Simulation summary

According to GGA-PBEsol, the band of the rock of CH3 bonded to C (mixed with the rock of CH3 bonded to N; rock of CH2 bonded to C and N; the 2nd highest in wavenumber of 3 such; 3 modes per cell) at the reacting site after the step Hf(NEtMe)4 → Hf(NEtMe)3* + NEtMe* on bare (0001)-oriented β-Si3N4 surface (cell covering 1.5 square nanometres) (remark: not checked against measurements; the product may have lower forms; rough, from few k-points) has an infrared intensity (per cell, summed over both in-plane directions) of 51 km/mol.

According to rev-vdW-DF2, the band of the O-H stretch of weakly hydrogen-bonded OH bonded to Si (2 modes per cell) at the reacting site before the step O-HfCl3* + MeNH2 → O-HfCl2(NHMe)* + HCl (earlier: HfCl4 binds at O-H and loses Cl as HCl) on hydroxylated (101) face of α-cristobalite SiO2 with 4.9 OH nm⁻² present as single silanols (cell covering 1.6 square nanometres) (remark: not checked against measurements) has an infrared intensity (per cell, field normal to the surface) of 77 km/mol.

According to GGA-PBEsol, the band of the antisymmetric C-H stretch of CH3 bonded to C (4 modes per cell) at the reacting site after the step Si-H* + Hf(MeCp)2Me(OMe) → Si-Hf(MeCp)2(OMe)* + CH4 on Si(100)-(2×1), with one H on each dimer atom (1.2 nm² cell) (remark: not checked against measurements; the product may have lower forms; rough, from few k-points) has an infrared intensity (per cell, summed over both in-plane directions) of 20 km/mol.

At the r²SCAN+rVV10 level, the band of the O-H stretch of weakly hydrogen-bonded OH bonded to two Zn (one mode per cell) at the reacting site after the step O-AlCl2* + H2O → O-AlCl(OH)* + HCl (earlier: AlCl3 monomer binds at O-H and loses Cl as HCl) on amorphous InGaZnO4 surface carrying 6.9 × 10¹⁴ OH/cm² (cell covering 1.2 square nanometres) (remark: not checked against measurements; one small patch, and a learned potential made the glass; noisy force constants; the product may have lower forms) shows an infrared intensity (per cell, field normal to the surface) of 12 km/mol.